DFT results

We ran r2SCAN meta-GGA on cubic KTO (KTaO3) [Pm-3m, no. 221] (cubic perovskite phase, loaded in tension along [100] under uniaxial-stress conditions) (remark: past the first instability in r2SCAN) and found that its minimum Ta–O distance at maximum stress among atoms that are neighbors in the unstrained crystal is 1.95 Å, its max. Ta-O interatomic distance at max. stress (zero-strain neighbor list) is 2.44 Å, its minimum K–O distance at maximum stress among atoms that are neighbors in the unstrained crystal is 2.76 Å and its max. K-O interatomic distance at max. stress (zero-strain neighbor list) is 3.13 Å.